| Crystal | Space group | Case | Theory | Remark | Substitution energy [eV] |
|---|---|---|---|---|---|
| ScCuGa$_2$ | P4/mmm, no. 123 | W at the Sc position (W$_{\mathrm{Sc}}$), 1 in 8 | PET-OMat-S (machine-learned potential) | - | 1.79 |
| NiAl2O4 | I41/amd | Sc substituting for Al, 1 in 8 | N12 | - | -0.59 |
| TiMo$_3$C$_2$N$_2$ | P3m1, no. 156 | Si at the C position (Si$_{\mathrm{C}}$) (next to 3 Mo and 3 Ti), 1 in 8 | HSE06 | doubtful: it includes the strain energy of another functional's geometry | 2.59 |
| AlB2-type TiB$_2$ | - | Ge at the Ti position (Ge$_{\mathrm{Ti}}$), 1 in 8 | MACE-MPA-0 (machine-learned potential) | - | 6.46 |
| Mg$_2$Pb$_5$S$_5$Se$_2$ | Cm, no. 8 | P at the S position (P$_{\mathrm{S}}$) (site 5 of 5), 1 in 15 | r2SCAN | - | 2.29 |
| Ta3B4 | Immm | Bi substituting for Ta (7-fold site), 1 in 15 | r2SCAN | - | 8.01 |
| CoPd$_3$Si$_4$ | Pm, no. 6 | Ni at the Co position (Ni$_{\mathrm{Co}}$), 1 in 4 | r2SCAN+rVV10 | - | -0.03 |
| Zr$_2$VAl$_3$ | R-3m, no. 166 | Zn at the Al position (Zn$_{\mathrm{Al}}$), 1 in 12 | r2SCAN | - | 0.44 |
| zinc-blende GaN | F-43m | Mn substituting for Ga, 1 in 16 | WC | doubtful: it includes the strain energy of another functional's geometry | 1.73 |
| AgSn$_5$ | Fmmm, no. 69 | Cu at the Ag position (Cu$_{\mathrm{Ag}}$), 1 in 4 | PBEsol | - | 0.06 |
| BaPd$_4$BiP$_2$ | P4/mmm, no. 123 | As at the Bi position (As$_{\mathrm{Bi}}$), 1 in 4 | HSE06 | doubtful: it includes the strain energy of another functional's geometry | 0.04 |
| La$_6$Ir$_2$CoAu | R3, no. 146 | Pd at the Au position (Pd$_{\mathrm{Au}}$), 1 in 4 | AM05 | doubtful: it includes the strain energy of another functional's geometry | -0.10 |
| InSiTe3 | P-31m | Li substituting for In, 1 in 6 | r2SCAN+D4 | doubtful: it includes the strain energy of another functional's geometry | 0.43 |
| HfMo$_3$Se$_2$Te$_6$ | P3m1, no. 156 | Cl at the Te position (Cl$_{\mathrm{Te}}$) (site 5 of 6), 1 in 24 | HSE06 | doubtful: it includes the strain energy of another functional's geometry | 0.28 |
| MoP | P3m1, no. 156 | Fe at the Mo position (Fe$_{\mathrm{Mo}}$), 1 in 18 | PBEsol | - | 1.11 |
| kusachiite (Bi$_2$CuO$_4$) | - | Mo at the Bi position (Mo$_{\mathrm{Bi}}$), 1 in 8 | AM05 | not the ground state; doubtful: it includes the strain energy of another functional's geometry | -1.52 |
| CaCdPH | P63mc | Sc substituting for Ca, 1 in 8 | r2SCAN+SOC | doubtful | 1.44 |
| Pd$_2$Si | P31m, no. 157 | As at the Pd position (As$_{\mathrm{Pd}}$) (4-fold site), 1 in 18 | HSE06 | - | 3.50 |
| beta-NaFeO2-type MgSiN$_2$ | - | Mn at the Si position (Mn$_{\mathrm{Si}}$), 1 in 8 | PET-OMat-S (machine-learned potential) | - | 3.76 |
| Sn$_2$Ge$_2$Si$_3$ | Cm, no. 8 | Pb at the Si position (Pb$_{\mathrm{Si}}$) (site 4 of 6), 1 in 18 | LDA | doubtful: it includes the strain energy of another functional's geometry | 0.38 |
| tetragonal H$_6$PNO$_4$ | - | Ge at the P position (Ge$_{\mathrm{P}}$), 1 in 4 | mBEEF | doubtful: the cell's symmetry or starting geometry may have kept it from a lower structure | 4.14 |
| Pt$_2$Si | P31m, no. 157 | vanadium at the Pt position (4-fold site), 1 in 18 | r2SCAN | doubtful: a reported test of magnetic order or of stability may not show what is said of it | 0.75 |
| MgZn$_3$STe$_3$ | Amm2, no. 38 | Br at the S position (Br$_{\mathrm{S}}$), 1 in 4 | HSE06 | doubtful: it includes the strain energy of another functional's geometry | 1.01 |
| RbSr$_2$BiO$_5$ | Immm, no. 71 | S at the O position (S$_{\mathrm{O}}$) (6-fold site), 1 in 20 | r2SCAN+D3(BJ)-ATM | doubtful: it includes the strain energy of another functional's geometry | 3.88 |
| Pt$_5$InGe | P4/mmm, no. 123 | Ir at the Pt position (Ir$_{\mathrm{Pt}}$) (12-fold site), 1 in 20 | r2SCAN | - | 1.23 |
| Ag$_4$Zn | C2/m, no. 12 | Mg at the Zn position (Mg$_{\mathrm{Zn}}$), 1 in 7 | PET-MAD-S 1.6 (machine-learned potential) | - | -0.41 |
| TiW$_6$ | R-3m, no. 166 | Ta at the Ti position (Ta$_{\mathrm{Ti}}$), 1 in 4 | r2SCAN+SOC | doubtful: it includes the strain energy of another functional's geometry | 0.00 |
| In$_5$Ga$_3$P$_6$Sb$_2$ | Fmm2, no. 42 | Sn at the In position (Sn$_{\mathrm{In}}$) (next to 4 P), 1 in 10 | PBEsol | doubtful | 0.79 |
| Ba2MnWO6 | I4/mmm | Ta(W), 1 in 4 | PBEsol | not the ground state | -2.42 |
| D022 TaPd$_3$ | - | Al at the Ta position (Al$_{\mathrm{Ta}}$), 1 in 9 | HSE06 | - | -0.53 |
| GaSF | - | Sn at the Ga position (Sn$_{\mathrm{Ga}}$) in a sheet, 1 in 12 | BLYP | doubtful: it includes the strain energy of another functional's geometry | 1.81 |
| Ti$_2$InN MAX phase | - | Mg at the Ti position (Mg$_{\mathrm{Ti}}$), 1 in 16 | PBEsol | - | 1.58 |